ZnSe, Pd_Zn by DD-RSH-CAM => highest stable charge q 1 e, lower limit of the stable charge states -1 e
ordered AlSb0.5As0.5 (#115), I_Sb, alloy with an ordered atomic arrangement by HSE (remark: a further charge may be stable) => highest stable charge q 2 e, lower limit of the stable charge states 0.00 e
α-Bi2Te3, Ge_Te, 6c site, 3 Bi and 2 Te neighbors at an average distance of 3.36 Å by HSE (remark: a further charge may be stable; this method missed its lab check) => highest stable charge q 4 e, lower limit of the stable charge states -2 e
YAl3N4 (#8), Ce_Y, alloy with an ordered atomic arrangement by HSE (remark: not checked against measurements) => highest stable charge q 1 e, lower limit of the stable charge states 0.00 e
Ge4Se3S (P-1), Cd on Ge's site, an ordered alloy, on the 2i site with 1 S + 2 Se neighbours at a mean 2.53 Å by DD-RSH-CAM (remark: a charge may not be stable; a further charge may be stable) => highest stable charge q 0.00 e, lower limit of the stable charge states -2 e
Al4Sb3As (P-43m), interstitial Co, an ordered alloy by r²SCAN+rVV10 with HSE06 band edges (remark: a lower state may be missing) => highest stable charge q 1 e, lower limit of the stable charge states 0.00 e
ordered In0.25Al0.75As (#215), Se_As, alloy with an ordered atomic arrangement by DD-RSH-CAM (remark: this method missed its lab check) => highest stable charge q 1 e, lower limit of the stable charge states 0.00 e
In3AlAs4 (P-43m), Ca on In's site, an ordered alloy by HSE (remark: a further charge may be stable; not checked against measurements) => highest stable charge q 0.00 e, lower limit of the stable charge states -1 e
ordered Ga0.25Al0.75P (#215), Si_Ga, alloy with an ordered atomic arrangement by r²SCAN with HSE06 band edges (remark: this method missed its lab check) => highest stable charge q 1 e, lower limit of the stable charge states 0.00 e
hexagonal La2O3 (P-3m1), Ga on La's site by DD-RSH-CAM => highest stable charge q 3 e, lower limit of the stable charge states -2 e
ordered Mg0.25Zn0.75Se (#215), K_i, alloy with an ordered atomic arrangement by HSE (remark: a lower state may be missing; the carriers may be the host's own; a further charge may be stable; this method missed its lab check) => highest stable charge q 1 e, lower limit of the stable charge states 0.00 e
ordered Ga0.125Al0.875N (#8), Ce_Al, ordered alloy, Wyckoff position 4b, coordinated by 4 N at an average distance of 1.89 Å by HSE (remark: not checked against measurements) => highest stable charge q 1 e, lower limit of the stable charge states 0.00 e
ordered Ga0.5Al0.5Sb (#115), Cd_Al, alloy with an ordered atomic arrangement by DD-RSH-CAM (remark: this method missed its lab check) => highest stable charge q 0.00 e, lower limit of the stable charge states -1 e
Ga3AlP4 (P-43m), Te on P's site, an ordered alloy by r²SCAN with HSE06 band edges (remark: this method missed its lab check) => highest stable charge q 1 e, lower limit of the stable charge states 0.00 e
ordered Mg0.5Zn0.5Se (#115), Ta_Zn, alloy with an ordered atomic arrangement by DD-RSH-CAM => highest stable charge q 3 e
orthorhombic Sb2Se3, I_Se, substitutional on Wyckoff letter c (multiplicity 4), antimony coordination number 3, mean neighbour distance 2.76 Å by DD-RSH-CAM (remark: a lower state may be missing; this method missed its lab check) => highest stable charge q 1 e, lower limit of the stable charge states -1 e